First-principles data

Formula & Symmetry & Case & Theory & Result \\
\hline
Hf$_{2}$Ta$_{3}$Nb$_{2}$C$_{7}$ & I4mm & N$_\text{C}$ center (site 6 of 7), with 2.86% nitrogen & DFT (r2SCAN) & density of states within about 0.4 eV of the Fermi energy 0.288 states/eV per atom \\
Zr$_{3}$MnAl$_{3}$Si$_{2}$ & P$\bar{6}$2m & V$_\text{Zr}^{0}$ center, periodic cell with 27 atoms & DFT (LDA) & density of states within about 0.4 eV of the Fermi energy 0.628 states/eV per atom; spin polarization ratio near the Fermi energy -7.34 %; cell spin magnetic moment 1.34 μ_B; highest spin moment of any atom 1.716 μ_B \\
TiNbAlN & P$\bar{6}$m2 & V$_\text{Ti}^{0}$ center, periodic cell with 32 atoms & DFT (PBEsol) & density of states within about 0.4 eV of the Fermi energy 0.449 states/eV per atom \\
MnCo$_{3}$Al$_{2}$ & P$\bar{3}$m1 & Si$_\text{Al}$ center (site 3 of 3), 1 out of 12 & DFT (r2SCAN) & density of states within about 0.4 eV of the Fermi energy 0.509 states/eV per atom; spin polarization ratio near the Fermi energy 34.82 %; cell spin magnetic moment 28 μ_B; highest spin moment of any atom 3.184 μ_B \\
TaWMoP$_{3}$ & R3 & Zr$_\text{Ta}$ center, 1 out of 4 & DFT (r2SCAN) & density of states within about 0.4 eV of the Fermi energy 0.438 states/eV per atom \\
V11Cr & Cmmm & - & hybrid DFT (HSE06) & density of states within about 0.4 eV of the Fermi energy 1.200 states/eV per atom \\
TaNb$_{7}$ & I4/mmm & Nb$_\text{Ta}^{0}$ center, periodic cell with 32 atoms & DFT (r2SCAN) & density of states within about 0.4 eV of the Fermi energy 1.380 states/eV per atom \\
Ti$_{3}$WMo$_{2}$B$_{4}$ & Amm2 & V$_\text{B}^{0}$ center (site 1 of 3), periodic cell with 30 atoms & AM05 & density of states within about 0.4 eV of the Fermi energy 0.454 states/eV per atom \\
Ir2ZnAl & P4/mmm & - & DFT (r2SCAN) & density of states within about 0.4 eV of the Fermi energy 0.266 states/eV per atom \\
ScRh4Ga3 & Pmmm & neutral C interstitial, 32-atom cell & r²SCAN-L & density of states within about 0.4 eV of the Fermi energy 0.338 states/eV per atom \\
ThFe$_{2}$Ge$_{2}$ & I4/mmm & Bi$_\text{Ge}$ center, 1 out of 10 & r²SCAN+rVV10 & density of states within about 0.4 eV of the Fermi energy 0.681 states/eV per atom \\
W5GeSi9 & I4mm & Nb substituting for W (site 1 of 5), 20% Nb & TM & density of states within about 0.4 eV of the Fermi energy 0.189 states/eV per atom \\